According to DFT (r2SCAN), Ba2Pd6SnB [R-3m] has a magnitude of e²qQ/h at the Pd site of 92.8 MHz, a highest zero-field quadrupole resonance frequency of the Pd nuclei of 26.7 MHz, a principal EFG component Vzz at the Sn site of -18.8 ×10²¹ V/m², a quadrupole asymmetry parameter for tin of 0.00, a principal EFG component Vzz at the B site of 0.21 ×10²¹ V/m² and a quadrupole asymmetry parameter for boron of 0.00.

According to r2SCAN+U, NiCoF4 [Cmmm] has a magnetization of 0.17 T.

At the r2SCAN+U+rVV10 level, Ca2 Cl8 Pb1 V1 [P2/m] shows a magnetization M of 0.00 μ_B/atom.

According to r2SCAN+rVV10 shifted to the HSE06 gap, Ac1 K2 Np1 S4 [P2/m] has a computed excess of the optical onset over the energy gap of 0.33 eV, a photon energy at which the direct absorption coefficient reaches 10 μm⁻¹ of 2.64 eV, a coefficient of direct absorption for 589 nm light of 0.67 per μm and a photovoltaic efficiency limit of a 0.5 μm film from direct optical transitions of 19.2 %.